Crystal, Space group, Case, Theory, Remark, Result
hexagonal close-packed Nb, -, -, DFT-LDA, -, electronic density of states near the Fermi level (within about 0.2 eV) 1.329 states/eV per atom; mean Fermi speed 5.075 10⁵ m/s; total energy with respect to the body-centered cubic phase 326.7 meV/atom
CoRu3WSi5, P4mm, -, HSE12s, -, electronic density of states near the Fermi level (within about 0.2 eV) 0.378 states/eV per atom
YLaAl4, F-43m, -, DFT (PBEsol), -, electronic density of states near the Fermi level (within about 0.2 eV) 0.673 states/eV per atom; isotropic shear modulus μ (Hill approximation) 52.03 GPa; VRH Young's modulus 127.2 GPa; elastic tensor component C11 153.6 GPa; elastic tensor component C12 37.80 GPa; elastic tensor component C44 48.44 GPa
InHfS2, R-3m, -, r2SCAN meta-GGA, -, electronic density of states near the Fermi level (within about 0.2 eV) 0.389 states/eV per atom; mean Fermi speed 6.280 10⁵ m/s; isotropic shear modulus μ (Hill approximation) 15.41 GPa; VRH Young's modulus 40.80 GPa; elastic tensor component C11 101.3 GPa; elastic tensor component C12 33.17 GPa
cubic VSrO3, -, +2.25% shear strain between [110] and [001], rMS-RPBEl, -, electronic density of states near the Fermi level (within about 0.2 eV) 0.299 states/eV per atom; spin polarization P close to the Fermi level 96.45 %; maximum spin magnetic moment on a single atom 1.037 Bohr magnetons; ΔE vs. the undeformed cell 2.044 meV/atom; shearing stress 2.530 GPa
ZnRhLa, P-62m, -, HLE17, "doubtful: the average over energy may be far from the value at the Fermi level itself, and can even change the other way", electronic density of states near the Fermi level (within about 0.2 eV) 0.712 states/eV per atom
PtRhMo2, Cmmm, +4.5% shear strain between [100] and [010], SCAN+rVV10, -, electronic density of states near the Fermi level (within about 0.2 eV) 0.603 states/eV per atom; mean Fermi speed 5.280 10⁵ m/s; ΔE vs. the undeformed cell 19.18 meV/atom; shearing stress 9.370 GPa
K2TaBr6, Fm-3m, +2.4% uniaxial strain along [110], HSE06 hybrid DFT, "doubtful: the cells may be in different spin or electronic states, so their differences needn't come from the stated change", electronic density of states near the Fermi level (within about 0.2 eV) 0.462 states/eV per atom; ΔE vs. the undeformed cell -6.909 meV/atom; stress along the uniaxial loading direction (positive for tension) -0.002 GPa